Relaxed structures from a DFT study of a Ge vacancy near the interface of Al2O3 on Ge(001)

They can include metastable forms and reference structures, such as a clean host or a free molecule. Learned potentials proposed many of the starting structures, and made any amorphous part.

A periodic cell (Al104Ge191H8O180, charge -3, net moment 1 μB), relaxed in HSE06:
483
Lattice="11.3521 11.3521 0 -11.3521 11.3521 0 0.9681 0.4424 29.8057" pbc="T T T"
O -2.818 8.744 0.072
O 8.534 8.735 0.07
Ge -6.334 10.558 0.44
Ge 5.015 10.555 0.441
Ge -9.291 13.306 0.525
Ge 2.059 13.305 0.522
Ge -6.964 15.587 0.483
Ge 4.386 15.584 0.483
Ge -0.752 4.879 0.749
Ge -3.883 12.779 0.676
Ge 7.467 12.773 0.682
Ge -0.755 16.224 0.747
Ge 1.08 6.555 0.811
Ge -3.88 7.453 0.822
Ge 1.076 17.9 0.808
Ge -3.883 18.798 0.817
Ge -1.471 9.71 0.861
Ge -1.474 21.053 0.862
Ge 0.31 3.039 1.936
Ge -8.008 11.65 1.901
Ge 3.34 11.648 1.899
Ge -5.378 14.292 1.921
Ge 5.972 14.29 1.922
Ge 0.309 14.388 1.936
Ge 3.078 5.751 1.962
Ge -5.506 8.802 1.993
Ge 5.844 8.796 1.991
Ge 3.076 17.101 1.96
Ge -2.505 5.853 2.105
Ge 0.248 8.484 2.076
Ge -2.508 17.2 2.1
Ge 0.247 19.828 2.075
Ge -2.569 11.428 2.176
Ge 8.782 11.42 2.178
Ge -9.595 10.117 3.228
Ge 1.756 10.122 3.237
Ge -6.879 7.261 3.336
Ge 4.472 7.26 3.342
Ge -1.062 1.552 3.388
Ge -4.018 4.411 3.37
Ge -1.061 12.904 3.395
Ge -4.016 15.761 3.374
Ge 1.765 4.319 3.475
Ge -4.006 10.019 3.544
Ge 7.343 10.013 3.543
Ge -6.721 12.95 3.496
Ge 4.627 12.947 3.496
Ge 1.763 15.668 3.474
Ge -1.165 7.239 3.623
Ge -1.169 18.583 3.619
Ge -2.55 2.977 4.781
Ge -5.417 5.857 4.788
Ge 5.938 5.855 4.793
Ge -8.264 8.683 4.776
Ge 3.086 8.683 4.781
Ge -10.986 11.482 4.783
Ge 0.364 11.485 4.798
Ge -2.549 14.329 4.789
Ge 0.316 5.758 4.88
Ge -5.367 11.495 4.917
Ge 5.978 11.488 4.916
Ge -8.184 14.306 4.914
Ge 3.162 14.301 4.915
Ge 0.308 17.1 4.879
Ge -2.578 8.661 4.981
Ge -2.58 20.005 4.977
Ge -6.83 10.062 6.25
Ge 1.701 18.588 6.24
Ge -1.137 4.363 6.256
Ge -4.008 7.208 6.308
Ge 1.699 7.247 6.255
Ge -1.093 10.104 6.274
Ge 4.52 10.059 6.258
Ge -9.616 12.874 6.285
Ge -3.925 12.919 6.285
Ge 1.74 12.873 6.302
Ge 7.419 12.92 6.273
Ge -1.135 15.707 6.271
Ge -6.788 15.784 6.27
Ge 4.562 15.779 6.263
Ge -4.006 18.56 6.314
Ge -1.094 21.457 6.256
Ge 0.287 2.956 7.675
Ge -2.545 5.788 7.683
Ge 3.138 5.838 7.687
Ge 0.283 8.649 7.699
Ge -5.417 8.661 7.692
Ge 5.934 8.655 7.701
Ge -8.206 11.467 7.708
Ge -2.507 11.509 7.715
Ge 3.139 11.451 7.722
Ge 8.841 11.507 7.694
Ge -5.367 14.346 7.685
Ge 0.281 14.296 7.699
Ge 5.975 14.34 7.679
Ge -2.549 17.135 7.692
Ge 3.119 17.169 7.681
Ge 0.285 19.995 7.671
Ge -1.116 1.568 9.122
Ge -3.948 4.377 9.101
Ge 1.701 4.4 9.091
Ge -1.147 7.215 9.119
Ge 4.523 7.258 9.128
Ge 1.708 10.047 9.124
Ge -3.958 10.067 9.104
Ge 7.387 10.082 9.096
Ge -6.79 12.917 9.117
Ge 4.567 12.901 9.112
Ge -3.947 15.729 9.124
Ge 1.715 15.718 9.12
Ge -1.129 18.569 9.107
Ge 4.516 18.595 9.091
Ge 1.705 21.405 9.086
Ge -1.095 12.893 9.163
Ge 3.108 2.972 10.535
Ge 0.314 5.821 10.546
Ge 5.975 5.825 10.487
Ge 8.798 8.646 10.518
Ge -5.347 11.516 10.544
Ge 11.678 11.497 10.496
Ge 8.805 14.318 10.544
Ge 5.955 17.169 10.451
Ge 3.091 19.991 10.516
Ge 3.095 8.638 10.561
Ge -2.551 8.652 10.553
Ge 0.314 11.454 10.566
Ge 5.997 11.505 10.556
Ge 3.08 14.23 10.566
Ge -2.541 14.311 10.553
Ge 0.297 17.152 10.55
Ge 4.558 15.725 11.82
Ge -1.101 4.359 11.938
Ge 4.532 4.448 11.892
Ge -4.033 7.209 11.915
Ge 7.368 7.222 11.939
Ge -6.842 10.08 11.88
Ge 4.481 10.137 11.92
Ge 10.23 10.12 11.874
Ge 1.69 1.535 11.989
Ge 1.625 7.3 12.019
Ge -1.042 9.991 11.969
Ge -3.914 12.899 12.021
Ge 7.427 12.919 12.015
Ge -1.078 15.674 11.973
Ge 1.692 18.608 11.989
Ge 1.752 12.748 12.1
Ge -2.548 5.808 13.282
Ge 3.153 5.873 13.328
Ge -5.48 8.664 13.307
Ge 5.87 8.658 13.261
Ge -5.41 14.404 13.311
Ge 5.928 14.399 13.336
Ge -2.523 17.127 13.319
Ge 3.164 17.095 13.268
Ge 0.236 2.898 13.446
Ge -8.213 11.446 13.392
Ge -2.386 11.473 13.377
Ge 8.958 11.522 13.413
Ge 0.258 20.122 13.359
Ge 0.224 14.162 13.459
Ge 0.504 8.903 13.581
Ge 3.013 11.175 13.644
Ge -1.15 7.325 14.562
Ge -3.982 10.085 14.604
Ge 7.334 10.115 14.561
Ge 1.733 4.395 14.676
Ge 4.601 12.812 14.658
Ge -6.719 12.877 14.726
Ge 1.803 15.623 14.667
Ge 4.481 18.535 14.744
Ge -1.19 18.67 14.69
Ge 4.32 7.489 14.803
Ge -3.943 15.738 14.795
Ge 7.483 15.686 14.757
Ge 1.645 21.506 14.912
Ge -1.159 12.843 15.122
Ge 10.14 13.006 15.117
Ge 0.414 17.243 15.809
Ge 0.113 5.756 15.87
Ge 6.135 6.183 15.937
Ge 2.656 9.352 15.921
Ge 6.431 11.887 15.929
Ge -5.069 6.052 15.994
Ge -2.749 8.546 16.002
Ge 8.518 8.615 16.022
Ge -4.92 11.839 15.956
Ge 3.058 2.837 16.075
Ge 2.789 19.702 16.138
Ge 3.155 14.133 16.153
Ge -3.426 13.825 16.37
Ge 7.936 13.832 16.371
Ge 0.569 0.447 16.561
Ge 0.879 11.551 16.622
H -0.749 4.796 16.73
O -3.914 7.273 16.676
O 7.39 7.309 16.658
O 1.499 18.421 16.807
O 0.971 6.902 16.885
H -0.303 16.59 17.011
O 1.766 1.898 17.084
O 1.841 13.302 17.175
O 3.732 9.602 17.295
H -5.443 11.47 17.331
H 5.984 11.495 17.322
O -2.245 9.454 17.381
O 9.101 9.486 17.388
O -4.975 14.483 17.368
O 6.416 14.51 17.393
O -7.766 9.096 17.467
O 3.567 3.548 17.633
O 5.766 5.862 17.694
O 3.642 14.96 17.654
O 5.801 17.203 17.726
O -2.649 13.681 18.052
O 8.716 13.655 18.054
O 0.355 22.345 18.074
O -4.874 9.171 18.231
O 6.503 9.21 18.234
O 0.406 10.95 18.178
Al -6.111 15.588 18.358
Al 5.266 15.587 18.401
Al -4.739 7.36 18.524
Al 6.568 7.386 18.5
Al 1.838 3.121 18.568
Al 0.892 6.718 18.586
Al 4.781 9.3 18.608
Al 1.848 14.51 18.578
Al 0.974 18.102 18.559
Al -6.571 9.166 18.684
O 1.691 16.45 18.806
O 1.614 5.027 18.858
O 0.066 2.993 19.005
Al -2.977 9.35 18.985
Al 8.326 9.371 18.982
Al -4.314 13.75 18.959
Al 7.06 13.755 18.97
O 0.06 14.424 19.002
O -5.556 12.592 19.213
O 5.799 12.618 19.224
O 1.243 19.663 19.182
O 1.306 8.239 19.273
O -0.615 17.552 19.323
O -0.654 6.15 19.392
O -3.222 7.566 19.408
Al 0.382 9.694 19.42
O -3.248 18.923 19.385
Al 0.329 21.122 19.362
O 4.967 7.746 19.465
Al -1.486 13.578 19.522
Al 9.866 13.552 19.533
O -6.29 7.671 19.573
O -4.764 15.286 19.719
O 4.349 4.776 19.797
O 6.613 15.286 19.755
O 4.378 16.137 19.845
O -1.302 20.504 19.828
O -1.274 9.118 19.852
O -6.898 10.38 19.925
Al -0.126 4.537 20.033
O 4.472 10.412 19.957
Al -0.164 15.932 20.032
O -3.614 10.638 20.054
O 7.723 10.652 20.074
O 2.501 2.979 20.224
Al -5.307 11.253 20.197
Al 6.044 11.292 20.229
O 2.501 14.379 20.236
Al 2.693 4.895 20.327
Al -1.586 7.397 20.342
O -3.247 13.23 20.33
O 8.116 13.225 20.344
Al 2.711 16.285 20.321
Al -1.589 18.781 20.304
O 10.267 12.03 20.567
O -1.082 12.064 20.568
O -1.574 3.709 20.683
O 1.371 10.659 20.74
O -1.605 15.097 20.674
O 1.36 22.033 20.691
O 2.949 6.535 21.09
Al -8.254 10.466 21.08
Al 3.112 10.469 21.097
Al -5.75 15.794 21.099
Al 5.621 15.773 21.14
O 2.95 17.929 21.083
Al 4.48 7.493 21.159
O 1.063 4.922 21.32
Al -2.787 11.669 21.333
Al 8.563 11.664 21.35
O 1.053 16.321 21.275
Al 4.524 18.836 21.251
O 5.655 6.163 21.611
Al 0.28 11.783 21.645
Al 11.629 11.777 21.648
Al -2.978 14.475 21.574
Al 8.4 14.47 21.587
O -0.194 7.351 21.742
O 5.642 17.47 21.719
O -0.194 18.728 21.709
O -2.59 6.966 21.842
O -2.581 18.322 21.808
Al 2.719 2.38 21.871
Al 1.386 6.583 21.92
Al 2.736 13.742 21.87
Al 1.384 17.966 21.909
O -7.834 8.986 22.006
O 3.524 8.968 21.992
O -5.102 11.483 21.983
O 6.271 11.522 22.011
O -7.907 11.995 22.015
O 3.453 12.003 22.027
O -6.798 14.677 22.05
O -5.111 8.501 22.124
O 6.269 8.535 22.099
O 4.58 14.636 22.073
O 0.971 1.876 22.332
Al -4.291 6.968 22.295
Al 7.062 6.995 22.25
O 0.982 13.236 22.324
O -4.112 15.575 22.319
O 7.271 15.566 22.346
O -2.566 13.034 22.558
O 8.81 13.028 22.57
O -2.85 10.344 22.675
O 8.512 10.345 22.684
Al -6.449 11.932 23.05
Al -1.319 18.454 23.038
Al -1.32 7.092 23.065
Al -4.59 9.871 23.093
Al 6.769 9.881 23.098
Al 4.908 11.946 23.065
O -0.082 10.892 23.158
O 11.283 10.878 23.157
O 2.583 3.224 23.506
O 2.584 14.596 23.499
O 1.708 6.688 23.586
O 1.699 18.054 23.573
Al 3.867 9.049 23.744
Al -7.491 9.056 23.758
Al -7.049 14.804 23.794
Al 4.304 14.798 23.813
O -6.239 10.369 23.877
O 5.111 10.37 23.868
O -3.982 17.794 23.93
Al 0.901 2.68 24.047
O -3.974 6.429 23.967
Al -1.592 10.247 23.959
Al 9.768 10.245 23.965
Al 0.905 14.033 24.038
Al -4.248 15.941 24.074
Al 7.111 15.926 24.1
O -0.978 5.781 24.249
O -1.355 8.453 24.181
O -0.977 17.135 24.22
O -1.347 19.802 24.17
O -6.514 13.17 24.292
Al -2.488 13.186 24.265
O 4.829 13.169 24.321
Al 8.868 13.181 24.278
O -1.055 2.884 24.43
O 4.431 7.596 24.414
O -1.054 14.237 24.413
O 4.424 18.942 24.405
O -3.98 14.115 24.546
O -6.053 16.118 24.518
O 5.303 16.11 24.536
O -8.76 10.012 24.637
O 2.592 10.009 24.627
Al 1.051 10.905 24.553
O 7.372 14.101 24.566
Al 1.052 22.257 24.56
Al 0.77 5.917 24.724
Al 0.767 17.273 24.71
O -4.216 9.112 24.832
O 7.137 9.114 24.832
O -2.322 11.567 24.979
O 9.037 11.562 24.99
O 1.321 12.579 25.049
O 1.315 1.225 25.058
O 0.871 4.23 25.18
O 0.868 15.587 25.167
Al -1.419 4.385 25.39
Al 4.897 6.328 25.44
Al -3.718 7.465 25.375
Al 7.631 7.459 25.355
Al -1.42 15.741 25.369
Al 4.901 17.681 25.443
O -0.132 10.06 25.578
O -3.197 16.059 25.645
O -0.132 21.408 25.579
O -3.196 4.692 25.671
Al -0.641 8.252 25.933
Al -0.642 19.598 25.925
Al -6.176 12.813 26.036
O 0.664 6.981 26.138
Al 5.177 12.807 26.057
O 0.665 18.33 26.128
O -4.773 11.724 26.163
O 6.582 11.719 26.172
Al -4.938 9.971 26.256
Al 6.417 9.965 26.26
Al 3.245 10.14 26.35
Al -4.047 14.583 26.294
Al 7.307 14.569 26.316
O -2.315 7.632 26.409
Al -8.106 10.144 26.359
O -2.317 18.981 26.394
O -5.016 6.877 26.475
O 6.34 6.867 26.465
O -7.634 11.934 26.452
O 3.717 11.928 26.462
O 2.751 3.093 26.68
O 3.764 5.869 26.724
Al -2.957 11.669 26.708
Al 8.399 11.661 26.717
O 2.751 14.447 26.669
O 3.764 17.222 26.723
Al -9.236 12.787 26.759
Al 2.115 12.789 26.754
O -5.682 14.313 26.798
O 5.672 14.304 26.823
O -6.477 9.604 26.948
O 4.875 9.601 26.946
O -2.839 13.49 26.878
O 8.516 13.479 26.898
Al 0.899 15.186 26.942
Al 0.903 3.83 26.955
O -0.907 4.044 27.046
O 2.753 8.507 26.962
O -0.911 15.402 27.028
O 2.755 19.857 26.961
O -9.661 10.966 27.219
O 1.687 10.969 27.214
Al 2.139 6.836 27.267
O -3.442 9.96 27.311
O 7.911 9.952 27.315
Al 2.138 18.187 27.262
Al -0.094 10.568 27.424
Al -0.091 21.909 27.427
O 0.574 2.159 27.484
O 0.571 13.516 27.472
Al 3.435 4.354 27.628
O -0.654 8.906 27.642
O -1.375 11.737 27.564
O 9.982 11.727 27.572
Al 3.432 15.705 27.625
O -0.653 20.246 27.638
Al -1.224 13.622 27.747
Al 10.133 13.613 27.76
O 1.757 5.092 27.86
Al -2.381 8.665 27.936
Al 8.972 8.653 27.928
O 1.753 16.443 27.853
Al -4.965 6.824 28.281
Al 6.388 6.82 28.272
Al 3.877 8.616 28.423
Al 3.873 19.963 28.427
O -3.361 7.469 28.901
H -5.8 10.505 28.893
H 5.552 10.503 28.892
O -5.124 16.547 28.883
O 6.233 16.549 28.889
O -3.358 18.81 28.894
O 2.544 7.324 28.97
O 5.244 7.793 29.05
Al -9.225 11.035 28.987
Al 2.127 11.038 28.98
O -8.769 12.709 29.001
O 2.579 12.714 28.995
O 2.538 18.673 28.967
O -6.114 7.791 29.059
H -0.363 5.035 29.182
H -0.363 16.38 29.179
O 0.414 10.779 29.288
O 0.415 22.119 29.29
O 3.948 3.768 29.367
O -8.058 9.921 29.44
O 3.293 9.925 29.437
O -1.777 13.945 29.401
O 9.582 13.937 29.414
O 3.944 15.123 29.365
O -4.057 12.101 29.692
O 7.294 12.098 29.694

A periodic cell (Al104Ge191H8O180, charge -4), relaxed in HSE06:
483
Lattice="11.3521 11.3521 0 -11.3521 11.3521 0 0.9681 0.4424 29.8057" pbc="T T T"
O 8.537 8.739 0.073
O -2.821 8.759 0.069
Ge -6.327 10.558 0.442
Ge 5.015 10.556 0.446
Ge -9.286 13.307 0.523
Ge 2.065 13.311 0.521
Ge -6.962 15.584 0.485
Ge 4.392 15.59 0.475
Ge -0.749 4.877 0.749
Ge -3.866 12.774 0.688
Ge 7.468 12.773 0.683
Ge -0.753 16.224 0.743
Ge 1.08 6.553 0.814
Ge -3.876 7.46 0.809
Ge 1.078 17.9 0.8
Ge -3.88 18.803 0.825
Ge -1.47 9.716 0.859
Ge -1.467 21.056 0.861
Ge 0.314 3.037 1.934
Ge -8.005 11.648 1.897
Ge 3.342 11.652 1.903
Ge -5.371 14.29 1.919
Ge 5.972 14.29 1.919
Ge 0.309 14.386 1.931
Ge 3.08 5.748 1.962
Ge -5.503 8.798 1.992
Ge 5.846 8.798 1.996
Ge 3.078 17.1 1.954
Ge -2.505 5.856 2.097
Ge 0.248 8.485 2.073
Ge -2.504 17.2 2.101
Ge 0.25 19.827 2.07
Ge -2.565 11.42 2.192
Ge 8.785 11.419 2.177
Ge -9.592 10.114 3.224
Ge 1.758 10.119 3.238
Ge -6.876 7.256 3.331
Ge 4.475 7.256 3.343
Ge -1.058 1.549 3.385
Ge -4.014 4.41 3.366
Ge -1.055 12.901 3.397
Ge -4.012 15.759 3.373
Ge 1.768 4.315 3.475
Ge -4.004 10.009 3.549
Ge 7.348 10.013 3.546
Ge -6.715 12.945 3.494
Ge 4.632 12.947 3.498
Ge 1.765 15.665 3.468
Ge -1.164 7.237 3.619
Ge -1.163 18.582 3.618
Ge -2.546 2.972 4.778
Ge -5.417 5.852 4.786
Ge -8.262 8.677 4.768
Ge 3.089 8.679 4.782
Ge -10.983 11.477 4.779
Ge 0.367 11.482 4.8
Ge -2.545 14.325 4.787
Ge -5.411 17.203 4.793
Ge 0.318 5.753 4.878
Ge -5.366 11.489 4.917
Ge 5.983 11.486 4.918
Ge -8.181 14.3 4.912
Ge 3.16 14.299 4.913
Ge 0.312 17.096 4.876
Ge -2.577 8.652 4.984
Ge -2.576 20 4.977
Ge -6.832 10.054 6.244
Ge 1.707 18.583 6.237
Ge -1.132 4.353 6.255
Ge -4.007 7.198 6.309
Ge 1.703 7.24 6.255
Ge -1.092 10.098 6.273
Ge 4.526 10.053 6.257
Ge -9.613 12.867 6.282
Ge -3.922 12.913 6.282
Ge 1.743 12.868 6.303
Ge 7.426 12.916 6.276
Ge -1.131 15.703 6.269
Ge -6.784 15.776 6.27
Ge 4.561 15.776 6.261
Ge -4.001 18.553 6.314
Ge -1.089 21.452 6.255
Ge 0.293 2.948 7.677
Ge -2.544 5.774 7.679
Ge 3.142 5.829 7.688
Ge 0.285 8.642 7.696
Ge 5.938 8.646 7.701
Ge -5.421 8.654 7.688
Ge 3.143 11.443 7.719
Ge -8.205 11.458 7.703
Ge -2.507 11.503 7.715
Ge 8.845 11.497 7.698
Ge -5.363 14.339 7.684
Ge 0.28 14.29 7.699
Ge 5.973 14.335 7.674
Ge -2.545 17.126 7.691
Ge 3.119 17.163 7.684
Ge 0.29 19.988 7.667
Ge -1.11 1.559 9.126
Ge 1.709 4.387 9.096
Ge -1.143 7.199 9.11
Ge 4.53 7.245 9.13
Ge 1.712 10.039 9.12
Ge -3.965 10.061 9.098
Ge 7.394 10.068 9.1
Ge -6.788 12.904 9.11
Ge 4.572 12.892 9.108
Ge -3.941 15.719 9.125
Ge 1.713 15.71 9.122
Ge 7.397 15.724 9.098
Ge -1.119 18.56 9.101
Ge 4.517 18.59 9.094
Ge 1.707 21.398 9.084
Ge -1.096 12.886 9.163
Ge 3.124 2.957 10.539
Ge 0.319 5.812 10.545
Ge 5.986 5.815 10.49
Ge -2.56 8.631 10.528
Ge 8.806 8.623 10.517
Ge -5.344 11.514 10.545
Ge 8.791 14.305 10.536
Ge 5.956 17.165 10.459
Ge 3.092 19.988 10.519
Ge 0.334 22.839 10.503
Ge 3.1 8.629 10.555
Ge 0.317 11.447 10.558
Ge 5.994 11.488 10.553
Ge 3.084 14.218 10.56
Ge -2.539 14.302 10.56
Ge 0.291 17.14 10.554
Ge 4.557 15.714 11.82
Ge -1.121 4.353 11.918
Ge 4.557 4.422 11.896
Ge -4.032 7.209 11.924
Ge 7.391 7.194 11.949
Ge -1.047 9.958 11.927
Ge -6.84 10.079 11.882
Ge 4.48 10.126 11.922
Ge 10.231 10.105 11.871
Ge 1.704 1.523 11.998
Ge 1.634 7.292 12.017
Ge -3.915 12.893 12.033
Ge 7.42 12.902 12.013
Ge -1.087 15.673 11.985
Ge 1.693 18.599 11.983
Ge 1.765 12.733 12.093
Ge 5.88 8.632 13.239
Ge -2.547 5.802 13.287
Ge 3.176 5.855 13.305
Ge -5.474 8.676 13.319
Ge -2.39 11.424 13.337
Ge 5.918 14.378 13.337
Ge 3.165 17.091 13.266
Ge 0.2 2.88 13.414
Ge -8.186 11.446 13.419
Ge 8.943 11.495 13.41
Ge 0.243 14.159 13.439
Ge -5.386 14.407 13.354
Ge -2.56 17.065 13.368
Ge 0.255 20.104 13.355
Ge 0.5 8.912 13.559
Ge 2.993 11.138 13.653
Ge 1.684 4.399 14.609
Ge -1.152 7.338 14.556
Ge -4.002 10.119 14.631
Ge 7.327 10.083 14.568
Ge 4.585 12.792 14.661
Ge 1.812 15.616 14.668
Ge 7.475 15.673 14.749
Ge 4.483 18.535 14.74
Ge -1.194 18.642 14.676
Ge 4.394 7.417 14.793
Ge -6.694 12.885 14.775
Ge -3.89 15.614 14.932
Ge 1.645 21.49 14.903
Ge -0.924 12.592 15.027
Ge 10.123 12.981 15.104
Ge 0.416 17.235 15.807
Ge 0.114 5.768 15.863
Ge 6.199 6.133 15.921
Ge 2.68 9.173 15.937
Ge 6.429 11.873 15.923
Ge 2.948 2.814 16
Ge -5.064 6.05 15.986
Ge -2.758 8.556 15.994
Ge 8.531 8.585 16.027
Ge -4.803 11.967 15.986
Ge -2.89 13.629 16.137
Ge 2.785 19.693 16.137
Ge 3.173 14.144 16.164
Ge 7.932 13.825 16.372
Ge 0.541 0.412 16.546
H -0.74 4.803 16.724
O -3.899 7.26 16.661
O 7.427 7.264 16.682
Ge 1.074 11.462 16.666
O 1.489 18.424 16.804
O 1 6.878 16.898
H -0.297 16.579 17.01
O 1.714 1.872 17.064
O 1.862 13.349 17.195
O 3.715 9.532 17.317
H 5.981 11.478 17.315
O -2.244 9.441 17.385
O 9.102 9.473 17.388
H -5.246 11.581 17.387
O 6.433 14.516 17.395
O 3.359 3.65 17.536
O -7.778 9.092 17.467
O -5.194 14.639 17.503
O 3.681 14.994 17.64
O 5.642 5.945 17.654
O 5.807 17.209 17.721
O -2.608 13.789 17.921
O 8.719 13.646 18.058
O 0.334 22.327 18.07
O -4.884 9.154 18.197
O 6.499 9.2 18.22
O 0.415 10.929 18.188
Al -6.393 15.673 18.152
Al 5.274 15.6 18.402
Al -4.745 7.358 18.517
Al 6.556 7.382 18.492
Al 1.792 3.132 18.551
Al 0.895 6.709 18.603
Al 4.782 9.283 18.62
Al 1.847 14.542 18.583
Al 0.97 18.097 18.56
Al -6.573 9.168 18.676
Al -4.354 13.825 18.846
O 1.725 16.467 18.788
O 1.624 5.041 18.905
O 0.048 3.008 19.006
Al -2.983 9.337 18.983
Al 8.322 9.36 18.98
Al 7.062 13.761 18.972
O 0.073 14.438 19.005
O -5.558 12.626 19.218
O 5.796 12.628 19.224
O 1.238 19.656 19.188
O 1.305 8.225 19.293
O -0.618 17.552 19.324
O -0.656 6.137 19.402
O -3.228 7.554 19.405
Al 0.384 9.687 19.434
O -3.259 18.916 19.388
Al 0.319 21.111 19.363
O 4.979 7.747 19.495
Al -1.48 13.579 19.488
Al 9.857 13.553 19.54
O -6.291 7.677 19.575
O 4.432 4.694 19.769
O 6.619 15.293 19.756
O 4.387 16.152 19.85
O -1.311 20.495 19.834
O -1.275 9.106 19.855
O -6.906 10.393 19.904
O 4.479 10.412 19.956
Al -0.21 15.924 20.048
Al -0.116 4.536 20.066
O -3.644 10.591 20.062
O 7.717 10.649 20.066
O -3.154 13.117 20.111
O -4.455 15.155 20.077
O 2.505 2.966 20.197
Al -5.311 11.278 20.183
Al 6.043 11.298 20.223
O 2.517 14.396 20.235
Al 2.744 4.86 20.341
Al -1.588 7.39 20.34
Al 2.714 16.299 20.316
Al -1.602 18.771 20.31
O 8.11 13.228 20.351
O 10.257 12.028 20.567
O -1.034 12.052 20.577
O -1.648 15.089 20.629
O -1.567 3.703 20.707
O 1.353 22.031 20.685
O 1.39 10.642 20.751
O 2.988 6.499 21.095
Al -8.255 10.475 21.066
Al 3.125 10.467 21.102
Al -5.71 15.781 21.131
Al 5.626 15.781 21.141
O 2.949 17.932 21.099
Al 4.506 7.502 21.19
O 1.089 4.892 21.348
Al -2.759 11.697 21.253
Al -3.211 14.555 21.314
O 1.042 16.325 21.256
Al 4.525 18.843 21.253
Al 8.551 11.658 21.352
O 5.643 6.151 21.613
Al 0.311 11.777 21.646
Al 11.622 11.773 21.643
Al 8.4 14.466 21.599
O -0.176 7.327 21.743
O 5.648 17.476 21.723
O -0.207 18.722 21.718
O -2.586 6.981 21.846
O -2.594 18.319 21.82
Al 2.701 2.387 21.867
Al 1.412 6.562 21.921
Al 2.75 13.752 21.866
Al 1.373 17.959 21.909
O -7.832 8.999 22.001
O 3.525 8.964 22
O -5.156 11.467 21.973
O 6.277 11.517 22.005
O -7.931 12.002 22.015
O 3.466 12.007 22.021
O -6.848 14.723 22.048
O -5.118 8.508 22.127
O 6.256 8.499 22.125
O 4.592 14.637 22.075
O 0.954 1.88 22.322
Al 7.056 6.944 22.281
Al -4.288 6.983 22.295
O 1.005 13.233 22.322
O -2.769 13.115 22.422
O -4.11 15.643 22.424
O 7.276 15.569 22.35
O -2.848 10.383 22.646
O 8.803 13.018 22.576
O 8.503 10.334 22.684
Al -1.332 18.445 23.047
Al -1.31 7.106 23.062
Al -4.593 9.907 23.056
Al 6.763 9.862 23.102
Al -6.476 11.932 23.052
Al 4.918 11.952 23.062
O -0.076 10.902 23.16
O 11.275 10.874 23.154
O 2.561 3.22 23.513
O 2.588 14.606 23.497
O 1.729 6.682 23.588
O 1.685 18.037 23.576
Al -7.488 9.064 23.751
Al 3.862 9.056 23.751
Al -7.071 14.827 23.797
Al 4.307 14.803 23.813
Al -1.607 10.276 23.938
O -6.246 10.379 23.893
O 5.11 10.374 23.864
Al 0.885 2.681 24.042
O -3.974 6.438 23.966
Al 9.76 10.241 23.964
Al 0.898 14.033 24.023
O -3.997 17.811 23.978
Al -2.545 13.221 24.116
Al -4.254 15.945 24.136
Al 7.115 15.935 24.101
O -1.352 8.476 24.167
O -0.993 17.133 24.235
O -1.354 19.8 24.177
O -0.976 5.797 24.251
O -6.529 13.19 24.278
O 4.833 13.173 24.321
Al 8.864 13.181 24.282
O -1.06 2.887 24.426
O 4.425 7.612 24.435
O -1.081 14.226 24.357
O 4.417 18.945 24.399
O -6.076 16.129 24.548
O 5.306 16.116 24.537
O -8.766 10.013 24.631
O 2.589 10.017 24.632
Al 1.047 10.915 24.557
O -3.998 14.108 24.605
O 7.371 14.104 24.568
Al 1.046 22.254 24.554
Al 0.774 5.926 24.724
Al 0.749 17.265 24.715
O -4.21 9.134 24.811
O 7.134 9.131 24.848
O -2.333 11.631 24.926
O 9.036 11.561 24.992
O 1.3 1.223 25.052
O 1.318 12.588 25.051
O 0.853 4.238 25.182
O 0.848 15.574 25.16
Al -1.408 4.392 25.389
Al -3.722 7.489 25.361
Al 7.627 7.481 25.38
Al -1.435 15.711 25.351
Al 4.902 17.688 25.437
Al 4.899 6.342 25.454
O -0.134 10.07 25.579
O -0.133 21.407 25.581
O -3.189 4.694 25.669
O -3.202 16.054 25.687
Al -0.642 8.266 25.923
Al -0.645 19.6 25.93
Al -6.183 12.835 26.02
O 0.666 6.991 26.136
O -4.78 11.747 26.142
Al 5.178 12.815 26.058
O 0.662 18.331 26.129
Al -4.939 9.996 26.23
O 6.582 11.727 26.181
Al 6.414 9.975 26.276
Al -8.101 10.151 26.347
Al -4.055 14.577 26.342
Al 7.311 14.575 26.315
O -2.317 7.65 26.395
Al 3.244 10.145 26.355
O -7.637 11.942 26.435
O -2.317 18.994 26.411
O -5.015 6.889 26.465
O 6.335 6.89 26.487
O 3.718 11.934 26.46
O 2.743 3.097 26.666
O 3.768 5.878 26.737
Al -2.956 11.708 26.668
Al 8.401 11.664 26.72
Al -9.24 12.789 26.744
O 2.755 14.452 26.659
O 3.766 17.227 26.721
Al 2.117 12.794 26.751
O -5.715 14.332 26.813
O 5.676 14.311 26.824
O -6.471 9.615 26.939
O 8.52 13.482 26.896
Al 0.894 15.18 26.937
Al 0.906 3.833 26.955
O 2.755 8.511 26.967
O 4.873 9.612 26.961
O -2.888 13.497 27.003
O -0.918 15.374 27.013
O 2.761 19.863 26.953
O -0.906 4.045 27.05
O -9.658 10.97 27.215
O 1.691 10.973 27.215
Al 2.142 6.836 27.269
O -3.437 9.988 27.282
O 7.911 9.961 27.328
Al 2.138 18.192 27.253
Al -0.092 10.574 27.415
Al -0.087 21.914 27.425
O 0.576 2.16 27.482
O -1.364 11.748 27.519
O 0.584 13.518 27.492
Al 3.452 4.346 27.615
O -0.656 8.914 27.639
O 9.985 11.73 27.573
Al 3.428 15.71 27.617
O -0.647 20.252 27.645
Al -1.223 13.617 27.763
Al 10.135 13.617 27.76
O 1.749 16.445 27.839
O 1.765 5.09 27.859
Al -2.388 8.689 27.917
Al 8.976 8.664 27.942
Al -4.962 6.834 28.271
Al 6.384 6.832 28.288
Al 3.871 8.621 28.433
Al 3.877 19.97 28.417
O -3.361 7.49 28.885
H -5.786 10.506 28.891
H 5.547 10.504 28.899
O -5.117 16.555 28.892
O 6.247 16.56 28.888
O -3.36 18.82 28.904
O 2.539 7.328 28.973
Al -9.219 11.041 28.981
Al 2.124 11.045 28.982
O -8.763 12.714 28.997
O 2.596 12.715 28.996
O 2.538 18.677 28.959
O -6.115 7.793 29.051
O 5.237 7.8 29.069
H -0.355 5.034 29.18
H -0.362 16.384 29.174
O 0.407 10.795 29.284
O 0.421 22.126 29.29
O 3.953 3.767 29.364
O -8.054 9.925 29.433
O 3.282 9.927 29.447
O -1.715 13.92 29.445
O 9.582 13.937 29.414
O 3.947 15.13 29.357
O -4.044 12.098 29.71
O 7.294 12.097 29.696
